Relaxed structures from a DFT study of these cases, among others:
- the reaction HfH3* + F* + H2(g) → HfH4* + HF(g) at the added Hf atom (originally bonded to 6 F) on HfF4(100) with one added HfF4 unit
- the reaction HfH4* → HfH4(g) at the added Hf atom (originally bonded to 6 F) on HfF4(100) with one added HfF4 unit
- the reaction Hf* + 4 F* → HfF4(g) at the added Hf atom (originally bonded to 6 F) on HfF4(100) with one added HfF4 unit
- the reaction Hf* + 4 F* + 4 H2(g) → HfH4(g) + 4 HF(g) at the added Hf atom (originally bonded to 6 F) on HfF4(100) with one added HfF4 unit
- the etch reaction HfF4(s) + 4 H2(g) → HfH4(g) + 4 HF(g) of bulk HfF4 (C2/c)
- the reaction HfH3* + F* + SiH4(g) → HfH4* + SiH3F(g) at the added Hf atom (originally bonded to 6 F) on HfF4(100) with one added HfF4 unit
- the reaction Hf* + 4 F* + 4 SiH4(g) → HfH4(g) + 4 SiH3F(g) at the added Hf atom (originally bonded to 6 F) on HfF4(100) with one added HfF4 unit
- the added Hf atom (originally bonded to 6 F) carrying 3 H (the surface has 3 F fewer) on HfF4(100) with one added HfF4 unit

They can include metastable forms and reference structures, such as a clean host or a free molecule. Learned potentials proposed many of the starting structures, and made any amorphous part.

A slab (F128H4Hf33), relaxed in r2SCAN+rVV10 with the first 54 atoms held:
165
Lattice="12.5099 0 0 -3.1301 12.1119 0 0 0 35" pbc="T T F"
F 6.862 3.337 6
F -0.847 4.198 6.009
F -0.958 9.393 6
F 3.844 10.254 6.009
F 12.185 1.041 6.611
F 3.534 3.062 6.595
F 4.365 7.097 6.611
F 8.224 9.118 6.595
F 9.27 5.714 6.898
F 1.45 11.769 6.898
F 7.005 0.626 7.086
F -0.815 6.682 7.086
F 9.272 3.13 7.294
F 1.452 9.186 7.294
Hf 7.364 2.529 7.61
Hf 10.753 4.718 7.566
Hf -0.456 8.585 7.61
Hf 2.933 10.774 7.566
F 1.586 2.205 8.095
F 6.276 8.261 8.095
F 4.196 5.037 8.199
F 8.885 11.093 8.199
F 5.468 2.561 8.308
F 10.158 8.617 8.308
F 11.482 2.902 8.389
F 3.661 8.958 8.389
Hf -0.117 1.059 8.47
Hf 3.429 3.119 8.461
Hf 4.573 7.115 8.47
Hf 8.118 9.175 8.461
F 7.421 4.031 8.985
F -0.319 5.206 9.028
F -0.399 10.087 8.985
F 4.371 11.262 9.028
F 1.973 4.347 9.243
F 6.662 10.404 9.243
F 10.512 0.708 9.254
F 3.602 1.217 9.28
F 8.157 1.512 9.276
F 6.129 6.044 9.302
F 2.691 6.764 9.254
F 8.292 7.274 9.28
F 0.337 7.568 9.277
F -1.691 12.1 9.302
F 9.638 5.04 9.384
F 1.818 11.096 9.384
F 0.243 1.979 10.409
F 4.248 3.604 10.396
Hf 7.881 5.522 10.368
Hf 1.084 5.927 10.354
F 4.932 8.034 10.409
F 8.938 9.661 10.396
Hf 0.06 11.578 10.368
Hf 5.774 11.983 10.354
F 7.181 0.31 11.437
F 6.277 4.603 11.412
F 2.771 5.405 11.44
F -0.663 6.394 11.411
F 5.284 10.243 11.435
F -1.527 10.624 11.354
F 7.432 11.439 11.438
F 4.696 0.378 11.479
F 2.296 0.92 11.516
F 9.456 1.535 11.513
F 8.652 3.934 11.494
F 0.61 4.215 11.479
F 9.361 6.46 11.492
F 6.979 6.972 11.524
F 1.604 7.572 11.52
F 0.85 9.95 11.454
F -0.031 0.401 12.256
Hf 0.918 2.264 12.349
Hf 4.383 4.421 12.318
F 4.695 6.432 12.349
Hf 5.615 8.326 12.327
Hf 9.093 10.49 12.288
F 2.788 3.088 12.375
F 7.485 9.131 12.36
F 5.201 2.579 12.712
F 3.616 8.601 12.723
F 11.444 2.598 12.759
F 9.855 8.628 12.793
F 2.577 10.787 13.042
Hf 5.954 0.705 13.128
F 7.569 2.05 13.122
Hf 9.433 2.867 13.142
F 10.318 4.762 13.1
Hf 10.64 6.762 13.108
Hf 1.621 8.925 13.105
F -0.274 8.124 13.197
F -2.055 10.905 13.765
F 4.017 0.576 13.881
F 5.695 4.752 13.936
F -0.156 5.758 13.856
F 8.613 6.558 13.937
F 5.612 9.7 13.897
F 9.775 0.965 13.995
F 1.563 1.22 13.988
F 0.96 3.602 14.027
F 1.938 7.042 14.014
F 0.385 10.288 13.973
F 7.926 10.951 13.979
F 4.464 11.846 14.005
F 8.073 4.148 14.084
F 3.176 4.862 14.066
F 6.249 7.285 14.057
Hf 6.186 11.321 15.048
F 6.099 1.481 15.085
F 10.165 3.209 15.062
Hf 1.401 5.314 15.077
Hf 7.134 5.687 15.096
F -1.843 7.166 15.094
F 2.481 9.22 15.072
Hf -0.645 11.719 15.089
F -1.245 9.593 15.567
F 1.477 11.456 15.873
F 7.02 9.691 16.02
F -2.489 12.06 16.014
F 8.39 0.778 16.139
F 2.894 1.37 16.096
F 5.315 6.029 16.144
F 0.468 6.941 16.138
F 4.582 10.412 16.132
F -0.22 4.516 16.154
F 8.902 5.255 16.234
F 6.708 3.925 16.258
F 2.76 6.254 16.378
F 7.493 12.095 16.433
F 2.168 3.851 16.473
F 7.401 7.202 16.462
Hf 2.694 10.243 16.85
Hf -1.084 8.122 16.931
H -0.532 11.352 16.924
Hf 6.991 1.998 16.979
Hf 10.463 4.141 17.008
F 0.789 9.286 17
F 11.381 2.272 17.127
F 9.434 8.311 17.166
F 4.967 2.26 17.257
F 8.797 2.939 17.272
F 3.299 12.11 17.438
F -1.593 6.177 17.51
F 3.492 8.451 17.521
Hf 12.133 0.416 17.796
Hf 3.05 2.532 17.845
Hf 4.138 6.476 17.822
H -1.586 9.781 17.801
Hf 7.452 8.744 17.896
F 1.127 1.843 17.969
F 4.134 4.479 17.97
F 8.489 10.524 18.107
F 5.862 7.25 18.423
F 5.954 9.812 18.437
F 3.439 0.635 18.648
H -1.945 11.663 18.61
F 1.86 10.51 18.711
Hf -0.277 10.654 18.737
H -0.407 8.486 18.778
F 6.959 2.14 18.855
F 10.555 4.048 18.877
F 11.323 0.765 19.449
F 3.151 6.509 19.418
F 8.157 8.107 19.522
F 2.758 3.08 19.619
F -0.737 10.638 20.554

A slab (F128H4Hf33), relaxed in r2SCAN+rVV10 with the first 54 atoms held:
165
Lattice="12.5099 0 0 -3.1301 12.1119 0 0 0 35" pbc="T T F"
F 6.862 3.337 6
F -0.847 4.198 6.009
F -0.958 9.393 6
F 3.844 10.254 6.009
F 12.185 1.041 6.611
F 3.534 3.062 6.595
F 4.365 7.097 6.611
F 8.224 9.118 6.595
F 9.27 5.714 6.898
F 1.45 11.769 6.898
F 7.005 0.626 7.086
F -0.815 6.682 7.086
F 9.272 3.13 7.294
F 1.452 9.186 7.294
Hf 7.364 2.529 7.61
Hf 10.753 4.718 7.566
Hf -0.456 8.585 7.61
Hf 2.933 10.774 7.566
F 1.586 2.205 8.095
F 6.276 8.261 8.095
F 4.196 5.037 8.199
F 8.885 11.093 8.199
F 5.468 2.561 8.308
F 10.158 8.617 8.308
F 11.482 2.902 8.389
F 3.661 8.958 8.389
Hf -0.117 1.059 8.47
Hf 3.429 3.119 8.461
Hf 4.573 7.115 8.47
Hf 8.118 9.175 8.461
F 7.421 4.031 8.985
F -0.319 5.206 9.028
F -0.399 10.087 8.985
F 4.371 11.262 9.028
F 1.973 4.347 9.243
F 6.662 10.404 9.243
F 10.512 0.708 9.254
F 3.602 1.217 9.28
F 8.157 1.512 9.276
F 6.129 6.044 9.302
F 2.691 6.764 9.254
F 8.292 7.274 9.28
F 0.337 7.568 9.277
F -1.691 12.1 9.302
F 9.638 5.04 9.384
F 1.818 11.096 9.384
F 0.243 1.979 10.409
F 4.248 3.604 10.396
Hf 7.881 5.522 10.368
Hf 1.084 5.927 10.354
F 4.932 8.034 10.409
F 8.938 9.661 10.396
Hf 0.06 11.578 10.368
Hf 5.774 11.983 10.354
F 7.18 0.313 11.434
F 6.278 4.604 11.412
F 2.771 5.402 11.439
F -0.662 6.398 11.413
F 0.867 9.938 11.427
F 5.282 10.243 11.434
F -1.518 10.625 11.373
F 7.431 11.437 11.437
F 4.691 0.369 11.487
F 2.297 0.923 11.516
F 9.457 1.533 11.512
F 8.653 3.93 11.487
F 0.61 4.216 11.48
F 9.36 6.456 11.493
F 6.979 6.973 11.524
F 1.605 7.567 11.523
F -0.026 0.395 12.25
Hf 0.919 2.263 12.35
Hf 4.383 4.421 12.318
F 4.694 6.432 12.348
Hf 5.612 8.327 12.328
Hf 9.091 10.488 12.29
F 2.789 3.086 12.379
F 7.484 9.129 12.363
F 5.206 2.58 12.702
F 3.613 8.599 12.732
F 11.445 2.595 12.761
F 9.859 8.624 12.785
F 2.587 10.787 13.049
Hf 5.953 0.707 13.13
F 7.569 2.054 13.121
Hf 9.432 2.87 13.137
F 10.321 4.762 13.092
Hf 10.641 6.761 13.111
Hf 1.614 8.931 13.098
F -0.273 8.126 13.206
F -2.096 10.889 13.802
F 4.029 0.601 13.899
F 5.694 4.752 13.936
F -0.157 5.758 13.859
F 8.616 6.564 13.936
F 5.607 9.702 13.894
F 0.369 10.336 13.889
F 9.773 0.975 13.999
F 1.544 1.211 13.992
F 0.962 3.602 14.027
F 1.936 7.039 14.009
F 7.911 10.959 13.97
F 4.47 11.853 13.998
F 8.073 4.159 14.069
F 3.18 4.862 14.065
F 6.246 7.285 14.057
Hf 6.184 11.327 15.043
F 6.107 1.478 15.086
F 10.155 3.22 15.057
Hf 1.406 5.315 15.075
Hf 7.136 5.688 15.093
F -1.844 7.159 15.1
F 2.43 9.21 15.085
Hf -0.648 11.715 15.087
F -1.138 9.565 15.54
F 1.459 11.417 15.87
F 7.012 9.696 16.011
F 8.389 0.774 16.147
F 2.886 1.374 16.092
F -0.221 4.52 16.149
F 5.325 6.023 16.15
F 0.477 6.938 16.146
F 4.57 10.407 16.115
F -2.489 12.035 16.063
F 6.716 3.922 16.25
F 8.898 5.255 16.233
F 2.772 6.255 16.372
F 7.493 12.107 16.423
F 2.171 3.856 16.474
F 7.412 7.21 16.454
Hf -1.076 8.111 16.937
Hf 2.701 10.237 16.855
H -0.529 11.367 16.909
Hf 6.991 2.001 16.978
Hf 10.464 4.142 17.002
F 11.383 2.269 17.081
F 0.809 9.25 17.103
F 4.966 2.273 17.24
F 9.447 8.346 17.153
F 8.799 2.94 17.281
F 3.285 12.111 17.424
F 10.905 6.168 17.516
F 3.509 8.449 17.515
H -1.481 9.797 17.707
Hf 12.097 0.441 17.811
Hf 3.049 2.524 17.84
Hf 4.144 6.471 17.825
Hf 7.452 8.749 17.885
F 1.113 1.857 17.954
F 4.127 4.476 17.984
F 8.472 10.532 18.078
F 5.87 7.241 18.423
F 5.942 9.802 18.426
F 3.47 0.625 18.628
F 1.888 10.521 18.732
Hf -0.223 10.632 18.744
H -0.523 8.478 18.835
F 6.946 2.134 18.854
F 10.6 4.019 18.866
F -2.004 11.671 18.917
F 11.088 0.807 19.35
F 3.149 6.522 19.416
F 8.168 8.121 19.511
F 2.752 3.052 19.62
H -0.371 10.489 20.56

A slab (F128H4Hf33), relaxed in r2SCAN+rVV10 with the first 54 atoms held:
165
Lattice="12.5099 0 0 -3.1301 12.1119 0 0 0 35" pbc="T T F"
F 6.862 3.337 6
F -0.847 4.198 6.009
F -0.958 9.393 6
F 3.844 10.254 6.009
F 12.185 1.041 6.611
F 3.534 3.062 6.595
F 4.365 7.097 6.611
F 8.224 9.118 6.595
F 9.27 5.714 6.898
F 1.45 11.769 6.898
F 7.005 0.626 7.086
F -0.815 6.682 7.086
F 9.272 3.13 7.294
F 1.452 9.186 7.294
Hf 7.364 2.529 7.61
Hf 10.753 4.718 7.566
Hf -0.456 8.585 7.61
Hf 2.933 10.774 7.566
F 1.586 2.205 8.095
F 6.276 8.261 8.095
F 4.196 5.037 8.199
F 8.885 11.093 8.199
F 5.468 2.561 8.308
F 10.158 8.617 8.308
F 11.482 2.902 8.389
F 3.661 8.958 8.389
Hf -0.117 1.059 8.47
Hf 3.429 3.119 8.461
Hf 4.573 7.115 8.47
Hf 8.118 9.175 8.461
F 7.421 4.031 8.985
F -0.319 5.206 9.028
F -0.399 10.087 8.985
F 4.371 11.262 9.028
F 1.973 4.347 9.243
F 6.662 10.404 9.243
F 10.512 0.708 9.254
F 3.602 1.217 9.28
F 8.157 1.512 9.276
F 6.129 6.044 9.302
F 2.691 6.764 9.254
F 8.292 7.274 9.28
F 0.337 7.568 9.277
F -1.691 12.1 9.302
F 9.638 5.04 9.384
F 1.818 11.096 9.384
F 0.243 1.979 10.409
F 4.248 3.604 10.396
Hf 7.881 5.522 10.368
Hf 1.084 5.927 10.354
F 4.932 8.034 10.409
F 8.938 9.661 10.396
Hf 0.06 11.578 10.368
Hf 5.774 11.983 10.354
F 7.182 0.318 11.436
F 6.28 4.602 11.414
F 2.772 5.404 11.439
F -0.666 6.395 11.413
F 0.85 9.941 11.436
F 5.284 10.246 11.437
F -1.526 10.627 11.359
F 7.433 11.44 11.437
F 4.689 0.381 11.481
F 2.293 0.923 11.512
F 9.456 1.534 11.513
F 8.657 3.932 11.491
F 0.61 4.216 11.48
F 9.36 6.455 11.501
F 6.98 6.972 11.524
F 1.602 7.565 11.525
F -0.031 0.401 12.262
Hf 0.919 2.264 12.347
Hf 4.384 4.42 12.319
Hf 5.614 8.326 12.327
Hf 9.09 10.49 12.289
F 2.79 3.088 12.377
F 4.697 6.431 12.351
F 7.483 9.131 12.358
F 5.206 2.58 12.711
F 3.613 8.597 12.712
F 11.444 2.598 12.765
F 9.854 8.627 12.792
F 2.584 10.79 13.01
Hf 5.954 0.705 13.128
F 7.571 2.048 13.135
Hf 9.432 2.865 13.142
F 10.321 4.763 13.114
Hf 10.643 6.764 13.114
Hf 1.62 8.932 13.097
F -0.275 8.131 13.196
F -2.062 10.899 13.772
F 4.026 0.582 13.896
F 5.688 4.752 13.941
F -0.152 5.762 13.853
F 5.605 9.694 13.901
F 0.388 10.316 13.936
F 9.77 0.954 13.992
F 1.575 1.214 13.979
F 0.96 3.598 14.026
F 8.631 6.57 13.955
F 1.93 7.057 14.03
F 7.921 10.943 13.981
F 4.455 11.839 14.013
F 8.068 4.165 14.06
F 3.171 4.869 14.062
F 6.256 7.28 14.055
F 2.508 9.255 15.04
F 6.097 1.471 15.09
F 10.133 3.194 15.067
Hf 1.4 5.31 15.079
Hf 7.139 5.685 15.096
F -1.824 7.189 15.109
Hf 6.181 11.316 15.053
Hf -0.654 11.72 15.091
F -1.189 9.576 15.54
F 1.422 11.438 15.902
F 7.016 9.68 16.022
F -2.511 12.068 15.989
F 8.388 0.779 16.145
F 2.877 1.37 16.1
F -0.239 4.501 16.131
F 4.583 10.414 16.146
F 6.718 3.915 16.249
F 8.906 5.245 16.23
F 5.327 6.023 16.152
F 0.462 6.896 16.158
F 2.771 6.254 16.371
F 7.485 12.081 16.439
F 2.157 3.855 16.482
F 7.415 7.198 16.465
Hf 2.683 10.231 16.846
Hf -1.074 8.118 16.934
F 0.843 9.207 16.948
Hf 6.986 1.992 16.981
Hf 10.462 4.127 17.014
H -0.595 11.384 16.963
F 11.383 2.264 17.106
F 4.958 2.267 17.245
F 9.449 8.314 17.177
F 8.791 2.936 17.301
F 3.272 12.105 17.429
F 10.913 6.172 17.517
F 3.507 8.451 17.516
H -1.557 9.86 17.656
Hf 12.135 0.409 17.796
Hf 3.046 2.531 17.849
Hf 4.141 6.476 17.822
Hf 7.456 8.741 17.898
F 1.122 1.845 17.98
F 4.125 4.479 17.976
F 8.496 10.515 18.108
F 5.865 7.247 18.424
F 5.962 9.807 18.452
F 3.441 0.626 18.637
H -1.97 11.666 18.639
F 1.83 10.49 18.705
Hf -0.301 10.674 18.715
F 6.933 2.123 18.858
F 10.587 4.033 18.881
F -0.388 8.48 18.883
F 11.266 0.772 19.416
F 3.156 6.518 19.42
F 8.159 8.091 19.521
F 2.773 3.064 19.63
H -0.949 10.9 20.393

A slab (F128H4Hf33), relaxed in r2SCAN+rVV10 with the first 54 atoms held:
165
Lattice="12.5099 0 0 -3.1301 12.1119 0 0 0 35" pbc="T T F"
F 6.862 3.337 6
F -0.847 4.198 6.009
F -0.958 9.393 6
F 3.844 10.254 6.009
F 12.185 1.041 6.611
F 3.534 3.062 6.595
F 4.365 7.097 6.611
F 8.224 9.118 6.595
F 9.27 5.714 6.898
F 1.45 11.769 6.898
F 7.005 0.626 7.086
F -0.815 6.682 7.086
F 9.272 3.13 7.294
F 1.452 9.186 7.294
Hf 7.364 2.529 7.61
Hf 10.753 4.718 7.566
Hf -0.456 8.585 7.61
Hf 2.933 10.774 7.566
F 1.586 2.205 8.095
F 6.276 8.261 8.095
F 4.196 5.037 8.199
F 8.885 11.093 8.199
F 5.468 2.561 8.308
F 10.158 8.617 8.308
F 11.482 2.902 8.389
F 3.661 8.958 8.389
Hf -0.117 1.059 8.47
Hf 3.429 3.119 8.461
Hf 4.573 7.115 8.47
Hf 8.118 9.175 8.461
F 7.421 4.031 8.985
F -0.319 5.206 9.028
F -0.399 10.087 8.985
F 4.371 11.262 9.028
F 1.973 4.347 9.243
F 6.662 10.404 9.243
F 10.512 0.708 9.254
F 3.602 1.217 9.28
F 8.157 1.512 9.276
F 6.129 6.044 9.302
F 2.691 6.764 9.254
F 8.292 7.274 9.28
F 0.337 7.568 9.277
F -1.691 12.1 9.302
F 9.638 5.04 9.384
F 1.818 11.096 9.384
F 0.243 1.979 10.409
F 4.248 3.604 10.396
Hf 7.881 5.522 10.368
Hf 1.084 5.927 10.354
F 4.932 8.034 10.409
F 8.938 9.661 10.396
Hf 0.06 11.578 10.368
Hf 5.774 11.983 10.354
F 0.891 9.882 11.332
F 7.15 0.283 11.396
F 6.283 4.582 11.413
F 2.777 5.391 11.421
F -0.672 6.407 11.394
F 5.293 10.25 11.445
F -1.526 10.657 11.415
F 7.461 11.448 11.408
F 2.274 0.954 11.465
F 9.472 1.514 11.513
F 8.68 3.95 11.496
F 0.596 4.215 11.474
F 9.361 6.461 11.484
F 6.97 6.966 11.525
F 4.615 0.362 11.589
F 1.605 7.528 11.572
F -0.018 0.405 12.327
Hf 0.91 2.276 12.325
Hf 4.385 4.419 12.314
F 4.692 6.428 12.345
Hf 5.595 8.327 12.343
Hf 9.062 10.485 12.301
F 2.77 3.099 12.362
F 7.468 9.129 12.356
F 5.132 2.551 12.745
F 11.432 2.594 12.743
F 3.6 8.586 12.78
F 9.843 8.627 12.773
F 7.56 2.081 12.941
F 2.631 10.786 12.959
Hf 6.011 0.721 13.122
F 10.32 4.765 13.133
Hf 10.642 6.768 13.096
Hf 1.596 8.979 13.1
Hf 9.433 2.867 13.151
F -0.28 8.169 13.197
F 0.255 10.546 13.548
F -0.121 5.773 13.788
F 1.723 1.153 13.913
F 5.697 4.742 13.926
F 8.609 6.53 13.908
F 5.577 9.718 13.909
F -2.197 10.845 13.903
F 7.84 10.969 13.946
F 9.692 0.988 14.038
F 0.931 3.547 14.02
F 3.146 4.881 14.026
F 6.259 7.295 14.048
F 8.056 4.089 14.116
F 1.947 7.123 14.096
F 4.436 11.888 14.067
F 4.305 0.482 14.267
F 6.29 1.728 14.99
Hf 1.385 5.313 15.049
Hf -0.626 11.684 14.984
F 10.173 3.194 15.077
Hf 7.143 5.683 15.094
F -1.836 7.178 15.062
F 2.089 9.517 15.086
Hf 6.15 11.305 15.118
F -0.81 9.533 15.451
F 7.008 9.669 16.03
F 2.822 1.285 16.14
F -0.233 4.518 16.131
F 5.313 6.041 16.083
F 0.459 6.942 16.12
F 8.938 5.247 16.19
F 4.572 10.46 16.181
F -2.258 11.845 16.208
F 8.443 0.758 16.284
F 6.725 4.003 16.339
F 2.134 3.736 16.374
F 2.676 6.044 16.429
F 7.622 12.061 16.373
F 7.455 7.175 16.456
F 0.672 11.183 16.522
F 3.574 8.241 16.777
Hf 6.981 2.022 16.944
Hf -1.041 8.135 16.936
F 6.117 0.073 16.996
Hf 10.463 4.141 17.017
F 9.493 8.479 16.957
Hf 2.693 10.172 17.098
F 11.349 2.242 17.154
F 4.941 2.362 17.185
F 8.768 2.982 17.339
F 10.894 6.193 17.487
H -1.334 9.962 17.507
F 0.94 9.005 17.556
Hf 4.142 6.558 17.734
Hf 12.162 0.409 17.837
Hf 3.031 2.573 17.809
Hf 7.552 8.743 17.88
F 1.1 1.864 17.977
F 4.076 4.552 17.993
F 8.646 10.51 18.111
F 5.854 7.376 18.352
F 3.364 0.672 18.628
F 6.238 9.919 18.575
H 1.706 10.924 18.619
F 3.607 9.771 18.692
Hf -0.169 10.688 18.747
H -1.872 11.687 18.704
F 6.896 1.865 18.816
H -0.916 8.501 18.822
F 10.616 4.064 18.883
F 3.046 6.839 19.234
F 8.351 7.915 19.372
F 11.343 0.706 19.487
F 2.727 3.104 19.587
F -0.27 10.437 20.588

A slab (F128H4Hf33), relaxed in r2SCAN+rVV10 with the first 54 atoms held:
165
Lattice="12.5099 0 0 -3.1301 12.1119 0 0 0 35" pbc="T T F"
F 6.862 3.337 6
F -0.847 4.198 6.009
F -0.958 9.393 6
F 3.844 10.254 6.009
F 12.185 1.041 6.611
F 3.534 3.062 6.595
F 4.365 7.097 6.611
F 8.224 9.118 6.595
F 9.27 5.714 6.898
F 1.45 11.769 6.898
F 7.005 0.626 7.086
F -0.815 6.682 7.086
F 9.272 3.13 7.294
F 1.452 9.186 7.294
Hf 7.364 2.529 7.61
Hf 10.753 4.718 7.566
Hf -0.456 8.585 7.61
Hf 2.933 10.774 7.566
F 1.586 2.205 8.095
F 6.276 8.261 8.095
F 4.196 5.037 8.199
F 8.885 11.093 8.199
F 5.468 2.561 8.308
F 10.158 8.617 8.308
F 11.482 2.902 8.389
F 3.661 8.958 8.389
Hf -0.117 1.059 8.47
Hf 3.429 3.119 8.461
Hf 4.573 7.115 8.47
Hf 8.118 9.175 8.461
F 7.421 4.031 8.985
F -0.319 5.206 9.028
F -0.399 10.087 8.985
F 4.371 11.262 9.028
F 1.973 4.347 9.243
F 6.662 10.404 9.243
F 10.512 0.708 9.254
F 3.602 1.217 9.28
F 8.157 1.512 9.276
F 6.129 6.044 9.302
F 2.691 6.764 9.254
F 8.292 7.274 9.28
F 0.337 7.568 9.277
F -1.691 12.1 9.302
F 9.638 5.04 9.384
F 1.818 11.096 9.384
F 0.243 1.979 10.409
F 4.248 3.604 10.396
Hf 7.881 5.522 10.368
Hf 1.084 5.927 10.354
F 4.932 8.034 10.409
F 8.938 9.661 10.396
Hf 0.06 11.578 10.368
Hf 5.774 11.983 10.354
F 7.15 0.315 11.404
F 0.601 4.21 11.448
F 6.282 4.605 11.419
F 2.777 5.401 11.423
F -0.666 6.395 11.413
F 0.87 9.946 11.416
F -1.52 10.645 11.415
F 7.472 11.454 11.405
F 4.665 0.381 11.507
F 2.29 0.921 11.524
F 9.425 1.505 11.534
F 8.649 3.914 11.471
F 9.354 6.449 11.5
F 6.978 6.976 11.527
F 1.61 7.571 11.506
F 5.306 10.258 11.456
F 0.008 0.387 12.327
Hf 0.91 2.275 12.333
Hf 4.39 4.427 12.317
Hf 5.607 8.323 12.343
Hf 9.079 10.482 12.302
F 2.781 3.084 12.362
F 4.69 6.447 12.355
F 7.481 9.132 12.374
F 5.179 2.58 12.743
F 11.417 2.571 12.697
F 3.605 8.642 12.707
F 9.867 8.623 12.738
Hf 5.966 0.712 13.112
F 7.545 2.074 13.116
Hf 9.427 2.876 13.137
F 10.326 4.753 13.059
Hf 10.642 6.759 13.117
Hf 1.603 8.925 13.095
F 2.533 10.812 13.089
F -0.267 8.119 13.175
F 0.256 10.335 13.838
F 0.883 3.613 13.926
F -0.211 5.767 13.891
F 5.598 9.661 13.935
F -2.144 10.811 13.924
F 7.861 10.997 13.937
F 4.517 11.837 13.89
F 4.01 0.596 13.96
F 1.577 1.211 14.039
F 5.702 4.775 13.953
F 3.198 4.885 13.986
F 8.681 6.557 13.979
F 1.971 7.021 13.959
F 9.743 1.018 14.051
F 8.094 4.174 14.064
F 6.273 7.265 14.069
F 10.233 3.23 15.043
F 2.267 9.261 15.047
Hf -0.64 11.739 15.038
F 6.097 1.346 15.075
Hf 1.446 5.284 15.053
Hf 7.151 5.691 15.136
F -1.814 7.432 15.081
Hf 6.133 11.332 15.056
F 0.471 6.987 15.943
F 2.264 3.634 16.015
F 7.084 9.75 16.002
F -0.899 9.834 16.019
F 1.154 11.271 16.048
F 4.56 10.483 16.131
F 8.323 0.748 16.168
F 6.763 3.878 16.211
F -0.172 4.55 16.178
F 8.923 5.207 16.223
F -2.361 11.94 16.199
F 5.398 5.976 16.307
F 10.637 0.041 16.4
F 2.841 1.144 16.392
F 7.563 7.236 16.419
F 2.67 6.047 16.487
F 3.664 8.304 16.922
Hf 2.648 10.161 16.913
Hf 6.897 1.974 17.009
Hf 10.478 4.101 16.986
Hf -0.953 8.012 16.959
F 11.588 2.304 17.083
F 4.902 2.353 17.11
F 8.832 2.87 17.248
F 9.598 8.457 17.207
H 1.156 8.854 17.18
F 10.852 6.15 17.433
F 3.129 12.09 17.476
Hf 12.044 0.457 17.808
Hf 2.896 2.681 17.843
Hf 4.188 6.535 17.913
Hf 7.586 8.848 17.862
F 3.94 4.485 17.989
F 5.816 7.799 18.073
F 8.893 10.59 18.152
F 1.288 1.223 18.351
H 0.24 7.304 18.359
H 1.279 10.529 18.374
F 1.49 3.788 18.518
F 6.426 10.243 18.489
F -0.809 9.26 18.635
H 2.915 9.495 18.71
F 6.922 2.149 18.869
F 10.588 4.001 18.852
F 2.511 7.2 18.989
Hf 1.166 8.785 19.192
F 11.108 0.77 19.396
F 3.615 1.973 19.433
F 8.193 8.045 19.456
F 4.791 6.174 19.661
F 1.005 9.08 21.045
